Relaxed structures from a DFT study of As on B's site next to As on B's site in BAs (F-43m)

They can include metastable forms and reference structures, such as a clean host or a free molecule. Learned potentials proposed many of the starting structures, and made any amorphous part.

A periodic cell (As130B126, charge +2), relaxed in DD-r2SCAN (10.7% exact exchange):
256
Lattice="-9.5469 9.5469 9.5469 9.5469 -9.5469 9.5469 9.5469 9.5469 -9.5469" pbc="T T T"
B 9.535 7.163 -7.149
As 8.348 5.971 -5.962
As 5.967 8.349 -5.967
As 10.742 8.348 -5.964
As 8.36 10.718 -5.973
B 4.772 4.783 -4.773
B 9.548 4.782 -4.773
B 7.158 7.161 -4.772
B 9.554 9.535 -4.772
B 7.166 11.896 -4.779
As 8.356 3.596 -3.577
As 13.139 3.594 -3.58
As 5.967 5.972 -3.581
As 10.742 5.97 -3.58
As 3.579 8.35 -3.579
As 8.353 8.349 -3.581
As 5.966 10.722 -3.58
B 4.765 2.411 -2.378
B 9.564 2.419 -2.386
B 14.321 2.389 -2.389
B 7.159 4.783 -2.385
B 11.94 4.781 -2.389
B 4.777 7.162 -2.39
B 9.544 7.159 -2.39
B 7.161 9.538 -2.384
B 4.771 11.917 -2.385
As 3.573 1.219 -1.187
As 13.134 1.196 -1.193
As 5.967 3.598 -1.187
As 10.751 3.598 -1.191
As 3.588 5.972 -1.202
As 8.353 5.971 -1.192
As 5.965 8.35 -1.192
As 10.736 8.35 -1.2
As 3.576 10.73 -1.19
As 8.359 10.719 -1.187
As 5.962 13.082 -1.152
As 8.386 1.265 -1.147
As 3.446 15.397 -1.06
B 9.557 0.01 0.015
B 19.086 0.004 0.002
B 2.379 2.4 0.007
B 7.158 2.424 0.027
B 11.932 2.388 -0.005
B 16.699 2.366 -0.019
B 4.773 4.783 0.003
B 9.545 4.779 0.001
B 14.315 4.769 -0.004
B 2.405 7.166 -0.018
B 7.156 7.16 0
B 11.919 7.154 -0.016
B 4.775 9.543 0.003
B 9.545 9.535 0.004
B 2.385 11.926 0.002
B 7.164 11.903 0.023
B 4.777 14.288 0.04
B 2.349 16.725 0.037
B 4.755 0.06 0.053
As 3.578 -1.187 1.209
As 8.377 -1.184 1.223
As 13.134 -1.197 1.198
As 1.194 1.191 1.192
As 5.971 1.232 1.23
As 10.748 1.2 1.204
As 15.513 1.157 1.163
As 3.585 3.586 1.195
As 8.356 3.601 1.211
As 13.126 3.57 1.186
As 1.229 5.963 1.157
As 5.966 5.972 1.197
As 10.736 5.967 1.191
As 8.347 8.349 1.193
As 3.582 8.353 1.194
As 1.19 10.738 1.196
As 5.968 10.722 1.207
As 3.573 13.103 1.22
As 1.169 15.513 1.217
B 14.303 2.318 2.331
B 0.05 7.162 2.337
B 4.773 -2.382 2.396
B 9.556 -2.392 2.4
B 14.323 -2.388 2.389
B 2.384 0.004 2.394
B 7.161 0.008 2.399
B 11.929 -0.012 2.388
B 16.705 -0.012 2.379
B 0 2.377 2.386
B 4.772 2.407 2.408
B 9.545 2.391 2.391
B 2.397 4.775 2.385
B 7.157 4.784 2.397
B 11.928 4.768 2.381
B 4.774 7.163 2.389
B 9.533 7.155 2.377
B 7.159 9.538 2.395
B 2.39 9.551 2.387
B 0.005 11.947 2.381
B 4.779 11.92 2.399
B -2.387 14.329 2.385
B 2.386 14.323 2.393
As -1.037 5.805 3.424
As 15.494 3.483 3.506
As 3.581 -3.579 3.584
As 8.348 -3.576 3.583
As 13.125 -3.576 3.581
As 5.97 -1.191 3.586
As 10.741 -1.198 3.587
As 3.59 1.188 3.585
As 8.355 1.198 3.588
As 13.12 1.173 3.575
As 1.228 3.549 3.575
As 5.967 3.592 3.592
As 10.738 3.577 3.584
As 3.584 5.968 3.58
As 8.35 5.971 3.585
As 13.113 5.967 3.579
As 1.205 8.352 3.581
As 5.966 8.351 3.585
As 10.71 8.363 3.557
As 3.584 10.738 3.587
As 8.345 10.745 3.579
As -1.192 10.767 3.579
As 1.195 13.135 3.584
B 14.22 4.634 4.681
As -2.357 7.225 4.743
B 11.892 7.166 4.747
B 4.78 -4.767 4.774
B 9.536 -4.763 4.776
B 2.39 -2.388 4.775
B 7.158 -2.386 4.775
B 11.933 -2.387 4.777
B 4.779 -0.003 4.777
B 9.539 -0.009 4.774
B 14.317 -0.009 4.772
B 2.406 2.366 4.781
B 7.159 2.39 4.776
B 11.91 2.356 4.769
B 0.049 4.719 4.795
B 4.773 4.778 4.779
B 9.544 4.772 4.773
B 2.395 7.163 4.775
B 7.158 7.161 4.775
B 4.775 9.546 4.777
B 0.052 9.61 4.761
B 9.535 9.555 4.772
B -2.386 11.956 4.772
B 2.41 11.958 4.769
As -3.234 5.288 5.621
As 8.342 -5.955 5.966
As 13.12 -5.949 5.966
As 5.969 -3.577 5.967
As 10.736 -3.575 5.967
As 3.591 -1.203 5.967
As 8.348 -1.195 5.967
As 1.223 1.157 5.968
As 5.967 1.195 5.967
As 10.727 1.175 5.966
As -1.12 3.483 5.987
As 13.085 3.535 5.971
As 3.584 3.579 5.967
As 8.351 3.581 5.967
As 1.208 5.966 5.966
As 5.966 5.97 5.964
As 10.727 5.97 5.971
As 3.585 8.355 5.969
As 8.347 8.356 5.964
As 5.966 10.742 5.966
As -3.585 10.78 5.972
As 1.233 10.785 5.973
As -1.017 8.562 6.149
As -4.663 7.068 7.049
B 9.525 -7.14 7.162
B 7.155 -4.768 7.16
B 11.93 -4.764 7.161
B 4.778 -2.391 7.159
B 9.544 -2.384 7.159
B 2.404 -0.021 7.16
B 7.157 -0.001 7.158
B 11.931 -0.004 7.159
B 0.055 2.318 7.177
B 4.776 2.389 7.159
B 9.534 2.373 7.154
B 11.893 4.741 7.156
B 2.39 4.769 7.165
B 7.16 4.78 7.153
B 0.042 7.157 7.201
B 4.774 7.156 7.155
B 9.538 7.165 7.16
B 7.156 9.544 7.154
B 2.397 9.553 7.161
B -2.368 9.653 7.216
B -2.294 4.634 7.261
As 5.966 -5.968 8.35
As 10.738 -5.961 8.348
As 8.353 -3.579 8.349
As 5.965 -1.192 8.348
As 3.579 1.196 8.347
As 8.346 1.191 8.349
As 5.966 3.594 8.341
As 5.966 8.344 8.342
As 8.349 10.735 8.343
As 3.582 -3.578 8.35
As 10.74 -1.194 8.351
As 1.2 3.57 8.354
As 10.714 3.556 8.36
As -1.193 5.967 8.368
As 3.583 5.969 8.351
As 8.349 5.968 8.352
As 1.226 8.363 8.386
As 10.724 8.36 8.355
As -3.471 8.512 8.508
B 9.549 -4.772 9.537
B 7.159 -2.384 9.539
B 4.772 0.006 9.536
B 9.547 0.004 9.543
B 2.391 2.388 9.549
B 7.164 2.411 9.524
B 4.776 4.781 9.54
B 9.54 4.776 9.547
B 7.158 7.159 9.543
B 4.773 9.526 9.529
B 0.006 4.767 9.552
B -2.361 7.166 9.588
B 2.402 7.154 9.562
As 8.359 -5.998 10.705
As 5.967 -3.581 10.726
As 3.548 -1.184 10.708
As 8.353 -1.194 10.728
As 1.182 1.2 10.733
As 5.96 1.238 10.7
As -1.198 3.577 10.742
As 3.577 3.598 10.73
As 8.349 3.588 10.739
As 1.196 5.967 10.744
As 5.966 5.97 10.738
As 8.351 8.348 10.738
As -3.584 5.97 10.754
B 7.138 -4.828 11.884
B 4.732 -2.39 11.892
B 2.371 0.01 11.924
B 7.173 0.063 11.881
B -0.004 2.391 11.936
B 4.772 2.419 11.916
B -2.386 4.772 11.937
B 2.385 4.779 11.935
As 5.784 -0.985 12.95
As 3.533 1.265 13.094
As -3.581 3.581 13.129
As 1.176 3.601 13.124
As 5.964 3.596 13.124
B 4.717 0.106 14.301
B -2.39 2.39 14.322
B 2.359 2.424 14.322
As 3.426 -1.035 15.404
As 1.156 1.232 15.509
B 2.334 0.06 16.725

A periodic cell (As130B126, charge +1, net moment 1 μB), relaxed in DD-r2SCAN (10.7% exact exchange):
256
Lattice="-9.5469 9.5469 9.5469 9.5469 -9.5469 9.5469 9.5469 9.5469 -9.5469" pbc="T T T"
As 8.358 8.354 -8.353
B 7.168 9.548 -7.168
As 5.983 8.353 -5.982
As 10.732 8.355 -5.977
B 9.544 4.789 -4.759
B 7.173 7.162 -4.786
B 11.914 7.162 -4.789
B 4.802 9.55 -4.8
As 8.355 3.579 -3.58
As 13.135 3.592 -3.567
As 5.991 5.962 -3.599
As 10.734 5.976 -3.576
As 3.63 8.348 -3.621
As 8.357 8.355 -3.584
As 5.976 10.742 -3.586
As 3.581 13.126 -3.579
B 9.544 2.401 -2.371
B 14.324 2.385 -2.382
B 2.403 4.757 -2.402
B 7.168 4.77 -2.39
B 11.92 4.774 -2.385
B 4.817 7.157 -2.415
B 9.544 7.165 -2.385
B 2.453 9.557 -2.448
B 7.167 9.551 -2.391
B 4.786 11.939 -2.392
B 2.39 14.323 -2.385
As 1.387 8.193 -1.389
As 13.13 1.194 -1.185
As 5.991 3.56 -1.197
As 10.734 3.584 -1.184
As 15.506 3.576 -1.187
As 3.671 5.919 -1.241
As 8.356 5.966 -1.194
As 13.102 5.961 -1.198
As 5.982 8.353 -1.198
As 10.733 8.356 -1.194
As 3.603 10.744 -1.197
As 1.198 13.135 -1.19
As 1.185 17.899 -1.182
B 2.506 7.096 -0.064
B 0.001 -0.001 0.006
B 14.325 -0.001 0.004
B 2.396 2.377 -0.002
B 7.173 2.374 0.002
B 11.914 2.371 0.003
B 16.706 2.385 0
B 4.817 4.744 -0.003
B 14.258 4.725 -0.006
B 9.544 4.775 0.005
B 7.168 7.159 0
B 11.92 7.159 -0.001
B 4.789 9.549 -0.001
B 9.544 9.548 0
B 2.453 11.996 -0.01
B 0.004 14.324 0.003
As 0.102 9.302 0.246
As 1.388 5.771 1.033
As 3.582 -1.193 1.194
As 8.358 -1.193 1.194
As 13.129 -1.193 1.194
As 1.197 1.19 1.192
As 5.983 1.178 1.194
As 10.732 1.183 1.195
As 15.514 1.193 1.194
As 3.63 3.538 1.189
As -1.192 3.572 1.194
As 8.357 3.575 1.196
As 13.091 3.552 1.196
As 5.982 5.962 1.193
As 10.733 5.966 1.197
As 3.598 8.354 1.194
As 8.357 8.354 1.194
As 5.982 10.746 1.194
As -1.192 13.135 1.193
As 3.63 13.169 1.199
As 1.197 15.517 1.195
As 1.387 10.936 1.355
As 0.103 7.405 2.142
B 4.778 -2.383 2.386
B 9.548 -2.381 2.386
B 2.387 -0.001 2.384
B 7.168 -0.008 2.388
B 11.934 -0.004 2.386
B 0.004 2.383 2.385
B 4.802 2.36 2.391
B 9.545 2.381 2.389
B 14.309 2.378 2.383
B 2.453 4.711 2.398
B 7.167 4.769 2.391
B 11.918 4.764 2.389
B 4.789 7.158 2.389
B 9.544 7.16 2.388
B 7.168 9.548 2.388
B 0 11.982 2.425
B 4.817 11.963 2.391
B -2.388 14.322 2.388
B 2.396 14.331 2.389
B 0.001 16.708 2.382
B 2.506 9.611 2.452
As 3.583 -3.572 3.581
As 8.359 -3.574 3.579
As 5.967 -1.193 3.58
As 10.744 -1.195 3.578
As -1.193 1.194 3.576
As 3.581 1.189 3.575
As 8.354 1.189 3.581
As 13.128 1.188 3.577
As 1.198 3.572 3.578
As 5.976 3.574 3.583
As 10.734 3.574 3.583
As 15.499 3.57 3.578
As -1.252 5.918 3.63
As 3.603 5.963 3.585
As 8.357 5.966 3.581
As 13.1 5.957 3.59
As 5.982 8.354 3.586
As 10.733 8.351 3.582
As -1.204 10.736 3.577
As 3.671 10.788 3.629
As 1.203 13.158 3.613
As -1.187 15.516 3.575
As 1.387 8.514 3.777
B 4.777 -4.769 4.772
B 7.159 -2.387 4.772
B 11.942 -2.389 4.764
B -0.002 0.002 4.768
B 4.762 -0.004 4.765
B 9.551 -0.002 4.771
B -2.383 2.39 4.768
B 2.39 2.384 4.773
B 7.164 2.381 4.777
B 11.937 2.386 4.772
B 0.007 4.765 4.782
B 4.786 4.768 4.78
B 9.546 4.774 4.773
B 14.315 4.775 4.773
B 2.453 7.15 4.836
B -2.411 7.173 4.79
B 7.167 7.156 4.778
B 11.918 7.158 4.783
B 9.544 9.542 4.772
B 0 9.585 4.822
B 4.817 9.55 4.803
B -2.394 11.933 4.774
B 2.403 11.95 4.79
B -4.77 14.322 4.77
As 10.75 -3.613 5.937
As 3.544 -1.191 5.939
As 8.355 -5.966 5.968
As 5.96 -3.575 5.964
As 8.355 -1.193 5.959
As 1.187 1.196 5.962
As 5.952 1.191 5.957
As 10.745 1.191 5.96
As -1.191 3.576 5.972
As 3.581 3.581 5.966
As 8.356 3.584 5.963
As -3.595 5.97 5.977
As 1.198 5.97 5.975
As 5.976 5.965 5.974
As 10.734 5.964 5.973
As -1.192 8.353 5.976
As 3.63 8.359 6.009
As 8.357 8.352 5.972
As -3.587 10.735 5.971
As 5.991 10.745 5.987
As 1.203 10.773 5.998
B 4.711 -2.393 7.112
B 9.547 -2.425 7.112
B 7.136 -0.013 7.144
B 7.153 -4.773 7.161
B 2.371 0.002 7.152
B -0.001 2.386 7.162
B 4.768 2.385 7.162
B 9.554 2.395 7.152
B -2.383 4.779 7.157
B 2.39 4.775 7.163
B 7.164 4.77 7.166
B -4.785 7.164 7.169
B 0.004 7.163 7.164
B 4.802 7.157 7.187
B 9.545 7.158 7.167
B -2.388 9.547 7.163
B 2.396 9.549 7.171
B 7.173 9.545 7.174
B -4.77 11.929 7.162
As 10.75 -5.998 8.321
As 5.869 -1.195 8.283
As 3.553 1.203 8.345
As 8.295 1.243 8.305
As 8.359 -8.356 8.36
As 8.343 -3.576 8.358
As -1.19 1.194 8.353
As -3.57 3.587 8.352
As 1.187 3.586 8.351
As 5.952 3.59 8.357
As -5.966 5.971 8.36
As -1.193 5.971 8.353
As 3.581 5.973 8.358
As 8.354 5.966 8.358
As -3.58 8.353 8.355
As 1.197 8.355 8.357
As 5.983 8.354 8.37
As -5.964 10.732 8.353
As -1.187 10.734 8.356
B 6.926 -2.484 9.45
B 9.547 -4.822 9.51
B 4.733 0.01 9.537
B -2.38 2.391 9.544
B 2.371 2.396 9.545
B -4.745 4.8 9.544
B -0.002 4.779 9.545
B -2.379 7.168 9.546
B 2.387 7.164 9.548
B -4.769 9.543 9.548
B 0.001 9.541 9.548
B 7.136 2.403 9.561
B 4.762 4.782 9.551
B -7.16 7.161 9.551
B 7.168 7.159 9.556
As 5.869 -3.652 10.74
As 3.559 -1.193 10.741
As 7.637 -1.194 10.741
As 1.186 1.194 10.738
As 5.869 1.265 10.742
As -1.19 3.585 10.739
As 3.544 3.608 10.739
As -3.564 5.983 10.741
As 1.185 5.978 10.739
As 5.967 5.967 10.74
B 7.136 -4.79 11.921
B 4.733 -2.397 11.944
B 2.373 0.001 11.935
B -0.003 2.385 11.929
B 4.711 2.435 11.94
B -2.374 4.786 11.932
B 2.367 4.79 11.932
B 4.778 7.161 11.931
B 6.926 0.097 12.031
As -1.191 1.194 13.129
As 3.555 1.199 13.133
As -3.555 3.6 13.132
As 1.187 3.576 13.119
As 5.96 3.584 13.122
As 3.583 5.966 13.119
As 5.869 -1.192 13.199
B -2.379 2.39 14.325
B 2.373 2.386 14.32
B -0.003 4.759 14.305
B 4.711 0.006 14.37
As 3.544 -1.195 15.542
As 1.187 1.184 15.51
As 3.588 3.568 15.502
B 2.367 -0.002 16.724
B -0.003 2.371 16.693

A periodic cell (As130B126), relaxed in DD-r2SCAN (10.7% exact exchange):
256
Lattice="-9.5469 9.5469 9.5469 9.5469 -9.5469 9.5469 9.5469 9.5469 -9.5469" pbc="T T T"
B 9.541 9.546 -9.538
As 8.354 8.354 -8.349
As 10.73 8.355 -5.976
B 9.541 4.786 -4.762
B 7.171 7.161 -4.787
B 11.913 7.163 -4.788
B 4.794 9.548 -4.795
As 13.131 3.592 -3.569
As 5.988 5.963 -3.601
As 10.729 5.974 -3.579
As 3.619 8.349 -3.614
As 8.353 8.355 -3.585
As 5.972 10.743 -3.586
As 3.578 13.127 -3.579
B 4.774 2.385 -2.383
B 9.541 2.401 -2.371
B 14.321 2.384 -2.384
B 7.166 4.771 -2.39
B 11.917 4.776 -2.387
B 4.815 7.156 -2.418
B 9.541 7.165 -2.386
B 2.44 9.552 -2.436
B 7.164 9.551 -2.391
B 4.78 11.938 -2.391
B 2.385 14.32 -2.384
As 1.359 8.219 -1.35
As 13.126 1.194 -1.185
As 5.987 3.563 -1.196
As 10.731 3.584 -1.184
As 15.501 3.575 -1.189
As 3.665 5.925 -1.243
As 8.353 5.966 -1.194
As 13.099 5.96 -1.199
As 5.977 8.354 -1.199
As 10.731 8.356 -1.194
As 3.596 10.744 -1.196
As 1.193 13.13 -1.19
As 3.575 15.516 -1.185
As 1.178 17.899 -1.178
B 2.503 7.1 -0.067
B 14.322 -0.001 0.005
B 2.393 2.377 -0.002
B 7.17 2.374 0.002
B 11.906 2.366 0.004
B 16.703 2.386 0
B 4.812 4.747 -0.004
B 14.239 4.709 -0.011
B 9.541 4.775 0.005
B 7.164 7.16 -0.001
B 11.919 7.159 -0.001
B 4.784 9.548 -0.001
B 9.542 9.548 0
B 2.44 11.984 -0.005
B 0.001 14.322 0.003
B 2.382 16.707 0.006
As -0.023 9.254 0.293
As 1.412 5.755 1.026
As 3.579 -1.194 1.194
As 13.126 -1.194 1.194
As 1.193 1.192 1.192
As 5.983 1.174 1.194
As 10.725 1.179 1.195
As 15.51 1.194 1.196
As 3.633 3.533 1.191
As 13.081 3.545 1.195
As -1.196 3.575 1.195
As 8.354 3.575 1.195
As 5.978 5.963 1.193
As 10.731 5.966 1.196
As 3.592 8.352 1.195
As 8.354 8.354 1.193
As 5.977 10.746 1.194
As 3.619 13.161 1.198
As 1.193 15.515 1.196
As 1.359 10.897 1.328
As 0.16 7.399 2.149
B 4.775 -2.384 2.387
B 9.545 -2.382 2.387
B 2.383 -0.001 2.383
B 7.166 -0.011 2.389
B 11.929 -0.005 2.387
B 16.71 0.002 2.381
B 0.001 2.386 2.384
B 4.804 2.356 2.389
B 9.541 2.379 2.39
B 14.301 2.376 2.386
B 2.459 4.702 2.398
B 7.164 4.77 2.389
B 11.913 4.762 2.39
B 4.786 7.158 2.389
B 9.542 7.161 2.387
B 7.164 9.548 2.387
B 2.503 9.614 2.448
B 0.007 11.975 2.416
B 4.815 11.965 2.391
B 2.393 14.329 2.39
B -0.002 16.707 2.383
As 3.58 -3.573 3.582
As 8.356 -3.573 3.581
As 5.964 -1.193 3.581
As 10.74 -1.196 3.579
As 15.524 -1.193 3.567
As -1.196 1.196 3.577
As 3.577 1.189 3.573
As 8.351 1.188 3.582
As 13.122 1.186 3.578
As 1.193 3.575 3.579
As 5.975 3.574 3.581
As 10.729 3.574 3.584
As 15.496 3.571 3.574
As -1.261 5.928 3.619
As 3.602 5.961 3.587
As 8.354 5.968 3.579
As 13.096 5.959 3.588
As 5.978 8.354 3.585
As 10.731 8.351 3.581
As -1.204 10.741 3.569
As 3.665 10.791 3.623
As 1.199 13.153 3.607
As -1.191 15.514 3.573
As 1.412 8.521 3.792
B 4.776 -4.767 4.774
B 7.158 -2.385 4.776
B 11.939 -2.39 4.765
B -0.004 0.003 4.768
B 4.757 -0.003 4.764
B 9.548 -0.002 4.772
B -2.389 2.391 4.769
B 2.385 2.385 4.771
B 7.16 2.383 4.775
B 11.932 2.384 4.774
B -0.005 4.767 4.78
B 4.785 4.768 4.78
B 9.54 4.777 4.771
B 14.311 4.776 4.772
B 2.459 7.15 4.846
B -2.42 7.178 4.791
B 7.164 7.158 4.777
B 11.913 7.157 4.785
B 9.541 9.542 4.772
B 0.001 9.584 4.818
B 4.812 9.551 4.8
B -2.394 11.931 4.774
B 2.4 11.95 4.787
As 10.746 -3.606 5.942
As 3.545 -1.193 5.943
As 8.351 -5.966 5.969
As 5.958 -3.573 5.968
As 8.353 -1.19 5.965
As 1.185 1.196 5.963
As 5.947 1.193 5.953
As 10.74 1.191 5.964
As -1.193 3.576 5.972
As 3.576 3.582 5.966
As 8.353 3.587 5.961
As -3.598 5.974 5.977
As 1.192 5.969 5.972
As 5.975 5.966 5.974
As 10.729 5.964 5.974
As -1.197 8.353 5.972
As 3.633 8.357 6.014
As 8.354 8.352 5.972
As -3.593 10.736 5.973
As 5.987 10.743 5.984
As 1.198 10.773 5.996
As -1.196 13.126 5.966
B 11.947 -4.787 7.144
B 4.717 -2.386 7.121
B 9.553 -2.416 7.119
B 7.131 0.001 7.137
B 9.545 2.398 7.149
B 7.153 -4.773 7.164
B 2.37 0.003 7.153
B -0.006 2.385 7.162
B 4.763 2.387 7.16
B -2.389 4.779 7.156
B 2.385 4.777 7.162
B 7.16 4.772 7.165
B -4.793 7.162 7.171
B 0.001 7.163 7.162
B 4.804 7.158 7.192
B 9.541 7.158 7.168
B -2.391 9.547 7.161
B 2.393 9.549 7.17
B 7.17 9.546 7.174
As 10.745 -5.995 8.321
As 5.887 -1.186 8.288
As 3.556 1.2 8.347
As 8.283 1.252 8.296
As 8.355 -8.355 8.36
As 8.343 -3.568 8.354
As -1.193 1.194 8.354
As -3.575 3.586 8.352
As 1.185 3.585 8.351
As 5.947 3.595 8.355
As -1.196 5.97 8.352
As 3.577 5.974 8.358
As 8.351 5.966 8.359
As -3.584 8.352 8.353
As 1.193 8.355 8.356
As 5.983 8.354 8.373
As -5.968 10.732 8.354
As -1.192 10.734 8.355
B 6.94 -2.472 9.43
B 9.548 -4.818 9.51
B 4.74 0.009 9.539
B -2.383 2.391 9.544
B 2.37 2.395 9.545
B 7.131 2.41 9.547
B -4.753 4.796 9.546
B -0.004 4.779 9.545
B -2.384 7.166 9.546
B 2.383 7.165 9.548
B -4.772 9.542 9.548
B -0.006 9.539 9.548
B 4.757 4.784 9.55
B 7.166 7.159 9.559
As 5.858 -3.662 10.718
As 3.56 -1.193 10.741
As 1.184 1.194 10.738
As 5.887 1.26 10.734
As -1.194 3.585 10.739
As 3.545 3.605 10.74
As 8.353 3.583 10.737
As -3.57 5.98 10.741
As 1.183 5.977 10.74
As 5.964 5.966 10.741
As -1.193 8.35 10.741
As 7.535 -1.453 11
B 7.127 -4.79 11.916
B 4.731 -2.396 11.943
B 2.372 0.001 11.935
B -0.006 2.386 11.929
B 4.717 2.426 11.933
B -2.376 4.788 11.933
B 2.366 4.788 11.932
B 7.158 4.772 11.932
B 4.775 7.16 11.931
B 6.94 0.117 12.019
As -1.194 1.195 13.128
As 3.552 1.2 13.134
As -3.559 3.601 13.132
As 1.182 3.579 13.12
As 5.958 3.579 13.12
As 3.58 5.966 13.12
As 5.858 -1.171 13.209
B -2.381 2.391 14.324
B 2.37 2.388 14.318
B -0.006 4.763 14.308
B 4.776 4.773 14.314
B 4.692 0.011 14.386
As 3.534 -1.195 15.55
As 1.184 1.185 15.51
As 3.584 3.569 15.502
B 2.359 -0.004 16.729
B -0.006 2.371 16.693
